When monoclinic V2Te3 (#12) is calculated with HSE, the calculated E_g (1L) is 0.00 eV.